Computed values

compound; symmetry; system; method; remark; result
tetragonal In2AlAs3; No. 119; absolute temperature 300 K; r2SCAN+rVV10; -; "cutoff frequency for 50% of the phonon heat transport in 100 nm grains 58 cm-1; cutoff frequency for 90% of the phonon heat transport in 100 nm grains 140 cm-1"
YCuMgTe3; P21/m; -; r2SCAN + spin-orbit coupling; The undoped crystal's own electrons and holes change the coefficient by 10 μV/K or more up to 10¹⁸ per cm³ at 600 K and up to 10¹⁹ at 900 K, and the second set's often at heavier doping and lower temperature too. Those values hang on the gap, and on giving electrons and holes the same relaxation time. r2SCAN usually makes a gap too narrow. HSE06 gives these bands a gap of 0.88 eV; "thermoelectric power of the undoped crystal at 300 K -28 uV/K; thermoelectric power of the undoped crystal at 600 K -18 uV/K; thermoelectric power of the undoped crystal at 900 K -21 uV/K"
rhombohedral CdAlSbTe; No. 160; -; HSE06 + spin-orbit coupling; -; "a-axis Seebeck coefficient α_a (undoped, T = 900 K) -489 uV/K; undoped c-axis Seebeck coefficient at 900 K -500 uV/K"
Cs2LiLuCl6; Fm-3m; -; r2SCAN+rVV10; -; "energy above the hull (EAH) 0.0 meV atom⁻¹; cohesive energy of the solid 4.08 eV per atom; mass density 4.01 g/cm^3"
tetragonal BaAu2Se2; No. 141; p-type transport; r2SCAN + spin-orbit coupling; -; "(PF/τ)_max (300 K) 12 ×10¹⁰ W/(m K² s); (PF/τ)_max (600 K) 28 ×10¹⁰ W/(m K² s); (PF/τ)_max (900 K) 39 ×10¹⁰ W/(m K² s)"
tetragonal ordered Mg0.4Cd0.6Te0.2S0.8; No. 119; -; r2SCAN + spin-orbit coupling; -; thermoelectric power of the undoped crystal at 900 K -346 uV/K
open-framework Si (Si24); -; absolute temperature 600 K; r2SCAN; -; "a-axis phonon thermal conductivity κ_ph 40 W m-1 K-1; κ_ph ∥ b 22 W m-1 K-1; κ_L along c 26 W m-1 K-1"
rhombohedral Zn3InAlO6; No. 160; absolute temperature 600 K; r2SCAN; -; "cutoff frequency for 50% of the phonon heat transport in 100 nm grains 99 cm-1; cutoff frequency for 90% of the phonon heat transport in 100 nm grains 276 cm-1"
tetragonal Ca(AsF6)2; No. 115; electron transport; HSE06 + spin-orbit coupling; -; "900 K Seebeck coefficient when doped to 1e+18 carriers per cubic centimeter -606 uV/K; 900 K Seebeck coefficient when doped to 1e+19 carriers per cubic centimeter -408 uV/K; 900 K Seebeck coefficient when doped to 1e+20 carriers per cubic centimeter -217 uV/K; 900 K Seebeck coefficient when doped to 1e+21 carriers per cubic centimeter -67 uV/K"
tetragonal CoSb2O4; No. 84; absolute temperature 300 K; r2SCAN+U; -; "κ_L along a in a single 100 nm grain 1.9 W m-1 K-1; lattice thermal conductivity along the b axis within a single 100 nm grain 1.9 W m-1 K-1; phonon thermal conductivity in the c direction inside one 100 nm grain 2.6 W m-1 K-1"
orthorhombic CaPdP2O7; No. 74; -; r2SCAN; -; "root mean square displacement (RMSD) of P along the crystallographic a axis at 298 K 0.085 angstrom; root mean square displacement (RMSD) of P along the crystallographic b axis at 298 K 0.080 angstrom; P c-axis RMS displacement at 298 K 0.073 angstrom; root mean square displacement (RMSD) of O along the crystallographic a axis at 298 K 0.109 angstrom; root mean square displacement (RMSD) of O along the crystallographic b axis at 298 K 0.096 angstrom; O c-axis RMS displacement at 298 K 0.094 angstrom"
orthorhombic InAsSe; No. 62; p-type transport; r2SCAN + spin-orbit coupling; The undoped crystal's own electrons and holes change the coefficient by 10 μV/K or more up to 10¹⁸ per cm³ at 900 K, and the second set's often at heavier doping and lower temperature too. Those values hang on the gap, and on giving electrons and holes the same relaxation time. r2SCAN usually makes a gap too narrow. HSE06 gives these bands a gap of 1.22 eV; "600 K Seebeck coefficient when doped to 1e+18 carriers per cubic centimeter 642 uV/K; 600 K Seebeck coefficient when doped to 1e+19 carriers per cubic centimeter 445 uV/K; 600 K Seebeck coefficient when doped to 1e+20 carriers per cubic centimeter 255 uV/K; 600 K Seebeck coefficient when doped to 1e+21 carriers per cubic centimeter 87 uV/K"